orthorhombic TiSi<sub>3</sub>C<sub>4</sub> [Amm2], vanadium at the Ti position, substituted fraction x = 1/6 by PBE0-1/3 -> theoretical gap between filled and empty levels 3.057 eV, net spin moment of the cell 1 μB, largest spin moment on one atom 0.873 μB
cubic RhNiCuGa (110) [F-43m], film thickness 4.1 Å by EV93 -> work function 4.21 eV
trigonal Mg<sub>3</sub>Y<sub>3</sub>PtCuAl [P3] by LDA -> density of states within about 0.4 eV of the Fermi level 0.719 states/eV per atom
BaOsTeO6 [P312], neutral Ne interstitial, 27-atom cell by r2SCAN -> net spin moment of the cell 5.998 μB, largest spin moment on one atom 1.561 μB
tetragonal Li<sub>2</sub>InSbSe<sub>4</sub> (100) [I-4m2], film thickness 11.1 Å by LDA -> ionization energy 4.91 eV
rhombohedral Ag<sub>4</sub>Al<sub>3</sub> [R3], V<sub>Ag</sub><sup>×</sup> defect (site 2 of 2), 28-atom simulation cell by HSE06 -> density of states within about 0.4 eV of the Fermi level 0.258 states/eV per atom
YPd4Zn8 [C2/m], neutral Zn vacancy (site 1 of 4), 26-atom cell, from the pure elements by PBEsol -> formation energy 1.08 eV
Hf3NiGe2 [Pnma], (100) surface, 15.9 Å film by PBEsol -> surface energy 1.99 J/m2
cubic KTO (KTaO<sub>3</sub>) [Pm-3m], Y<sub>Ta</sub> defect, substituted fraction x = 1/7 by r2SCAN -> substitution energy 3.82 eV
AgIn5 [P4/mmm], Mg substituting for In (site 3 of 3), 1 in 20 by HSE06 -> density of states within about 0.4 eV of the Fermi level 0.388 states/eV per atom
orthorhombic K<sub>2</sub>PtI<sub>3</sub>Br [Amm2] by TPSS -> mean electron effective mass 0.59 m_e
trigonal TiTa<sub>6</sub>Nb<sub>2</sub> (0001) [P-3m1], film thickness 17.0 Å by PET-OMAD-S (machine-learned potential) -> surface energy 2.63 J/m2
tetragonal FeCo<sub>2</sub>Pt<sub>5</sub>Ni<sub>2</sub> (110) [P4/mmm], film thickness 7.6 Å by PBEsol -> mean distance to the nearest neighbour 2.545 Å, distance between the film's outermost nuclei 5.630 Å, shortest distance between two atoms 2.514 Å
SrPdIn [P31m], neutral In vacancy, 27-atom cell by HSE06 -> density of states within about 0.4 eV of the Fermi level 0.447 states/eV per atom
tetragonal MgGa<sub>2</sub>SiN<sub>4</sub> [I-42m], Cd<sub>Ga</sub> defect, substituted fraction x = 1/10 by PET-OMat-S (machine-learned potential) -> substitution energy 2.96 eV
monoclinic Sn<sub>3</sub>GeSSe<sub>7</sub> [Cm] by r²SCAN+D3(BJ)-ATM -> theoretical widest gap near the Fermi level 0.672 eV, theoretical gap between filled and empty levels 0.672 eV
monoclinic Ti<sub>2</sub>NiP (001) [P2<sub>1</sub>/m], film thickness 12.9 Å by N12 -> work function 2.62 eV
orthorhombic Ga<sub>2</sub>BN<sub>3</sub> (100) [Imm2], film thickness 7.4 Å by HSE12s -> ionization energy 6.16 eV
trigonal ruthenium(III) iodide (RuI<sub>3</sub>) [P-31m] by rVV10 -> volume 32.9 Å³/atom
tetragonal Rb<sub>2</sub>TeBr<sub>4</sub>I<sub>2</sub> [I4/m] by r2SCAN -> elastic constant C33 19.54 GPa, elastic constant C44 4.88 GPa, Poisson's ratio (Hill average) 0.308, longitudinal speed of sound in a polycrystal 2.037 km/s, transverse speed of sound in a polycrystal 1.073 km/s, elastic Debye temperature 105.3 K
tetragonal TiNb<sub>4</sub>C<sub>4</sub> [I4/m] by r2SCAN -> lattice constant a 7.019 Å, lattice constant c 4.484 Å
Ag3Te [C2/m], neutral Te vacancy, 32-atom cell, Te-rich by PET-OMat-S (machine-learned potential) -> formation energy 0.86 eV
trigonal Ga<sub>6</sub>P<sub>5</sub>As [P31m], Si<sub>P</sub> defect (site 2 of 2), substituted fraction x = 1/15 by SevenNet-0 (machine-learned potential) -> substitution energy 1.16 eV
monoclinic In<sub>2</sub>GaPAs<sub>2</sub> [Pm], V<sub>P</sub><sup>×</sup> defect (next to 3 Ga and 1 In), relative to the pure elements, supercell of 24 atoms by PBEsol -> formation energy 2.41 eV